DFT results

Cd4BeSe5 (space group I-4)
functional: HSE06
magnetization M: 0.00 Bohr magnetons per atom

Sr2LaN2 (space group R-3m, No. 166)
functional: rev-vdW-DF2
magnetization M: 0.00 Bohr magnetons per atom

FeCo3 (space group Fm-3m, No. 225)
functional: r²SCAN
magnetization M: 2.14 Bohr magnetons per atom

Sc5Ru4Au (space group P4/mmm)
functional: r²SCAN
magnetization M: 0.00 Bohr magnetons per atom